Calculated properties

formula  theory  remark  result
Bi2Te2Se/WSe2 bilayer  r2SCAN+rVV10 with HSE06 band edges  this method failed a lab check: barrier for holes  hole barrier from the lower sheet into the upper 0.331 eV
ScIn3 deposited on β-Ga2O3(001)  r²SCAN  -  interface energy -2.34 J/m²
crystalline WAlN2 deposited on amorphous HfO2, with 7 O/nm² at the interface  r2SCAN with HSE06 band edges  a learned potential made the glass; doubtful  hole barrier 3.215 eV
ZnGa2Se4(100) (I-4) contacted by MoP(0001) (P-6m2)  r2SCAN+rVV10 with HSE06 band edges  this method failed a lab check: a barrier's change between two metals on one substrate  electron barrier 1.39 eV; hole barrier 1.04 eV
CdSnAs2(110) (I-42d) grown on AlInAs2(100) (P-4m2) [zincblende (110)]  HSE  not checked against measurements  valence offset (film less substrate) 0.24 eV; conduction offset (film less substrate) -0.99 eV
TiSb deposited on AlGaN2(0001)  r2SCAN with HSE06 band edges  this method failed its lab check  electron barrier 0.83 eV; hole barrier 3.36 eV
Im-3m Ta(111) on P-3m1 CaMg2N2(0001)  r2SCAN+rVV10  -  shortest distance across 1.99 Å; interface dipole 2.44 eV
Sb2Se3(100) (Pnma) contacted by CoS2(100) (Pa-3)  r2SCAN+rVV10 with HSE06 band edges  this method failed a lab check: a barrier's change between two metals on one substrate  electron barrier 0.44 eV; hole barrier 0.90 eV
Ir3Cd deposited on amorphous Al2O3  r²SCAN  a learned potential made the glass  work function of the parted electrode 4.187 eV; unrelaxed work of separation 1.161 J/m²
CuAu3(100) (Pm-3m)/TeO2(100) (P41212) stack  r2SCAN+rVV10  this method failed a lab check: work of separation  work of separation 0.79 J/m²
SrZrO3–KNbO3 heterointerface, (001) orientation, at the in-plane lattice constant of SrSn0.75Ti0.25O3  a dielectric-dependent hybrid+SOC  -  hole barrier from the first layer into the second -0.531 eV; calculated first layer's gap 5.869 eV; calculated second layer's gap 2.866 eV
GeO2(101) (P42/mnm) grown on PrNbO4(110) (C2/c)  r2SCAN+rVV10 with HSE06 band edges  4f levels left out  valence offset (film less substrate) -0.53 eV; conduction offset (film less substrate) -2.02 eV
crystalline Nb3Ir on amorphous HfSiO4 with 7 O/nm² between them  r²SCAN  a learned potential made the glass  work function of the parted electrode 4.889 eV; unrelaxed work of separation 2.127 J/m²
Pd(001) in contact with La2SiO5(−101)  r2SCAN+rVV10  this method failed a lab check: a work of adhesion's change between two substrates  work of separation 1.18 J/m²; work of adhesion (at most twice the metal's surface energy) 1.18 J/m²; contact angle 116 degrees
amorphous GeO2/3C-SiC interface  r2SCAN with hybrid band edges  a learned potential made the glass; this method failed its lab check  electron barrier 0.73 eV; hole barrier 3.694 eV
ThGe(100) (Fm-3m)/MgS(100) (Fm-3m) stack  r2SCAN+rVV10  -  shortest distance across 3.00 Å; interface dipole 0.35 eV
ScPd3 on ZnO(0001)  r2SCAN with HSE06 band edges  this method failed its lab check  electron barrier -0.83 eV; hole barrier 3.33 eV
Ta deposited on BAs(110)  r²SCAN  -  interface energy 0.68 J/m²
SiO2(001) (I-42d)/Ni(100) (Fm-3m) stack  r2SCAN+rVV10  this method missed its lab check  electronic permittivity of the film along the normal 2.21
V3W on amorphous HfO2  r2SCAN with HSE06 band edges  a learned potential made the glass; doubtful  hole barrier 4.174 eV
AlAs(110) (F-43m) grown on AlGaAs2(112) (P-4m2) [zincblende (110)], fit 4  HSE  this method missed its lab check  valence offset (film less substrate) -0.25 eV; conduction offset (film less substrate) -0.04 eV
TiGe2(111) (Fddd)/Sc2Te3(001) (Fddd) stack  r2SCAN+rVV10  -  shortest distance across 2.66 Å; interface dipole -0.15 eV
ZrGa deposited on 6H-SiC(000-1)  r2SCAN with HSE06 band edges  this method failed its lab check  electron barrier 1.74 eV; hole barrier 1.17 eV
GaN(11-20) (P63mc)/InGaP2(112) (P-4m2) [zincblende (110)] stack  r2SCAN+rVV10  -  work of separation 1.26 J/m²; shortest distance across 1.78 Å; interface dipole -0.24 eV
TmTl(100) (Pm-3m)/BiVO4(010) (C2/c) stack  r2SCAN+rVV10  -  shortest distance across 2.12 Å; interface dipole -1.51 eV
amorphous Al0.5Hf0.5O1.5N0.17/Si interface  r2SCAN with hybrid band edges  a learned potential made the glass; this method failed its lab check  electron barrier 1.439 eV; hole barrier 3.192 eV
Ru(10-11) (P63/mmc)/ZrO2(110) (P21/c) stack  r2SCAN+rVV10  this method failed a lab check: work of separation  work of separation 1.92 J/m²
monolayer MoTe2 on Ir(111)  r2SCAN+rVV10 with HSE06 band edges  this method failed a lab check: a barrier's change between two contacts, against spectra  electron barrier 0.789 eV; hole barrier 0.587 eV
P-4m2 CdZnTe2(100) [zincblende (110)] on I41/amd ScVO4(100)  r2SCAN+rVV10  -  work of separation 0.53 J/m²; shortest distance across 2.36 Å; interface dipole 0.08 eV
Pt2Si3(10-10) (P63/mmc)/CoAsS(010) (Pca21) stack  r2SCAN+rVV10  -  shortest distance across 2.26 Å; interface dipole -0.01 eV
amorphous In0.7Ti0.3O1.65/GaN interface  r2SCAN with hybrid band edges  a learned potential made the glass  hole barrier 1.113 eV
Cr2AlC(0001) (P63/mmc)/GeO2(10-11) (P3121) stack  r2SCAN+rVV10  -  shortest distance across 1.89 Å; interface dipole 0.31 eV